* TaPaBaO6 (space group P-31c): r2SCAN + SOC spin-orbit-induced spin splitting in the valence band 0.00 meV, valence-band linear Rashba/Dresselhaus spin-splitting coefficient 0.00 eV Å, conduction band spin-splitting energy 0.00 meV, conduction band spin splitting parameter α_c 0.00 eV Å
* C24H34Cl4N2O4Ti (space group P-1): r2SCAN + SOC spin-orbit-induced spin splitting in the valence band 0.00 meV, valence-band linear Rashba/Dresselhaus spin-splitting coefficient 0.00 eV Å, conduction band spin-splitting energy 0.00 meV, conduction band spin splitting parameter α_c 0.00 eV Å
* AcRhAs2O8 (space group C2/m): r2SCAN + SOC spin-orbit-induced spin splitting in the valence band 0.00 meV, valence-band linear Rashba/Dresselhaus spin-splitting coefficient 0.00 eV Å, conduction band spin-splitting energy 0.00 meV, conduction band spin splitting parameter α_c 0.00 eV Å
* C28H20N6 (space group P-1): r2SCAN + SOC spin-orbit-induced spin splitting in the valence band 0.00 meV, valence-band linear Rashba/Dresselhaus spin-splitting coefficient 0.00 eV Å, conduction band spin-splitting energy 0.00 meV, conduction band spin splitting parameter α_c 0.00 eV Å
* Ce3Tl4S8 (space group R-3m): r2SCAN + SOC spin-orbit-induced spin splitting in the valence band 0.00 meV, valence-band linear Rashba/Dresselhaus spin-splitting coefficient 0.00 eV Å, conduction band spin-splitting energy 0.00 meV, conduction band spin splitting parameter α_c 0.00 eV Å
* LiIn2GaI4 (space group P2/m): r2SCAN + SOC spin-orbit-induced spin splitting in the valence band 0.00 meV, valence-band linear Rashba/Dresselhaus spin-splitting coefficient 0.00 eV Å, conduction band spin-splitting energy 0.00 meV, conduction band spin splitting parameter α_c 0.00 eV Å
* LiBaTaS4 (space group P21/m): r2SCAN + SOC spin-orbit-induced spin splitting in the valence band 0.00 meV, valence-band linear Rashba/Dresselhaus spin-splitting coefficient 0.00 eV Å, conduction band spin-splitting energy 0.00 meV, conduction band spin splitting parameter α_c 0.00 eV Å
* HgMgCaF6 (space group P42nm): r2SCAN + SOC spin-orbit-induced spin splitting in the valence band 6 meV, valence-band linear Rashba/Dresselhaus spin-splitting coefficient 0.12 eV Å, conduction band spin-splitting energy 0.00 meV